{"compound": "monoclinic HfO2", "space_group": "P21/c", "system": "Ru on Hf's site, charge -3, spin 1/2, about C1 symmetry, nucleus: O with 3 Hf at 2.04 to 2.15 Å, 3.13 Å from the atom with the most spin", "method": "PBEsol on HSE06 geometries", "remark": "this charge is never the stable one", "isotropic ¹⁷O HFCC [MHz]": -10.0, "anisotropic ¹⁷O hyperfine coupling constant b (A∥ = a + 2b) [MHz]": -2.63, "¹⁷O nuclear quadrupole coupling e²Qq/h [MHz]": 0.69, "local spin population from Voronoi analysis [electrons]": 0.025}
{"compound": "α-quartz SiO2", "space_group": "P3_221", "system": "Al–Al complex (AlSi–AlSi), charge -1, spin 1/2, about C1 symmetry, nucleus: O with 1 Si at 1.58 Å and 1 Al at 1.70 Å, 2.73 Å from the atom with the most spin", "method": "HSE06", "isotropic ¹⁷O HFCC [MHz]": -2.87, "anisotropic ¹⁷O hyperfine coupling constant b (A∥ = a + 2b) [MHz]": -8.51, "¹⁷O nuclear quadrupole coupling e²Qq/h [MHz]": -3.59, "ηQ": 0.57, "local spin population from Voronoi analysis [electrons]": 0.046, "spin-up minus spin-down s occupation in the atom's PAW sphere [electrons]": 0.001}